When a full inhibitor layer of FC6H4NH2 (bound by FC6H4NH2 → C6H5NF* + ½ H2) on bare Cu(111) (1.48 nm² cell, 5.4 molecules per nm²) is calculated with r²SCAN+rVV10 (remark: the full layer is unfavourable at 200 °C and 100 Pa), the mean N-Cu bond length to the surface is 2.04 angstrom, the average Bader charge on each molecule's largest adsorbed fragment is -0.48 e and the change in cell dipole moment relative to the uninhibited surface, positive with the positive end outward is -0.14 e Å.